| Formula | Space group | Method | Result |
|---|---|---|---|
| AlLaRh | Pnma, no. 62 | r²SCAN | single-crystal elastic constant C44 42.8 GPa; single-crystal elastic constant C55 25.4 GPa; single-crystal elastic constant C66 17.1 GPa |
| Co₄P₂Zr | P4₂/mnm, no. 136 | r²SCAN | single-crystal elastic constant C11 304 GPa; single-crystal elastic constant C12 165 GPa; single-crystal elastic constant C13 130 GPa; single-crystal elastic constant C33 362 GPa; single-crystal elastic constant C44 119 GPa; single-crystal elastic constant C66 140 GPa |
| Ca₅O₆Sr | C2/m, no. 12 | r²SCAN | single-crystal elastic constant C46 3.3 GPa |
| Ca₂O₄Sn | Pbam, no. 55 | r²SCAN | single-crystal elastic constant C44 84.3 GPa; single-crystal elastic constant C55 51.4 GPa; single-crystal elastic constant C66 75.7 GPa |
| Co₃SiV₂ | P6₃/mmc, no. 194 | r²SCAN | single-crystal elastic constant C11 345 GPa; single-crystal elastic constant C12 137 GPa; single-crystal elastic constant C13 67.8 GPa; single-crystal elastic constant C33 344 GPa; single-crystal elastic constant C44 105 GPa |
| GaPTeSe3 | P1 | r²SCAN+rVV10 | single-crystal elastic constant C11 44.5 GPa; single-crystal elastic constant C12 4.5 GPa; single-crystal elastic constant C13 26.1 GPa; single-crystal elastic constant C22 37.4 GPa; single-crystal elastic constant C23 23.2 GPa; single-crystal elastic constant C33 41.4 GPa |
| In₈PtSc₂ | P4/mmm, no. 123 | r²SCAN | single-crystal elastic constant C11 118 GPa; single-crystal elastic constant C12 44.3 GPa; single-crystal elastic constant C13 56.2 GPa; single-crystal elastic constant C33 111 GPa; single-crystal elastic constant C44 21.2 GPa; single-crystal elastic constant C66 20.7 GPa |
| Sr2ZnAl3 | Cm | r²SCAN | single-crystal elastic constant C44 41.6 GPa; single-crystal elastic constant C55 26.1 GPa; single-crystal elastic constant C66 41.8 GPa; single-crystal elastic constant C15 -5.4 GPa; single-crystal elastic constant C25 4.8 GPa; single-crystal elastic constant C35 -8.4 GPa |
| SrZn(SO4)2 | R-3 | r²SCAN | single-crystal elastic constant C15 0.1 GPa |
| C₈H₁₀BrNO | P1̄, no. 2 | r²SCAN+rVV10 | single-crystal elastic constant C44 12.2 GPa; single-crystal elastic constant C55 9.8 GPa; single-crystal elastic constant C66 11.5 GPa; single-crystal elastic constant C14 0.5 GPa; single-crystal elastic constant C15 4.3 GPa; single-crystal elastic constant C16 -0.7 GPa |
| Cu₂LaZn₅ | Immm, no. 71 | r²SCAN | single-crystal elastic constant C11 105 GPa; single-crystal elastic constant C12 76.4 GPa; single-crystal elastic constant C13 73.6 GPa; single-crystal elastic constant C22 146 GPa; single-crystal elastic constant C23 54.5 GPa; single-crystal elastic constant C33 115 GPa |
| FeMg₃O₆ | R3̄, no. 148 | r²SCAN+U | single-crystal elastic constant C11 236 GPa; single-crystal elastic constant C12 100 GPa; single-crystal elastic constant C13 98.6 GPa; single-crystal elastic constant C33 201 GPa; single-crystal elastic constant C44 33.1 GPa; single-crystal elastic constant C14 0.4 GPa |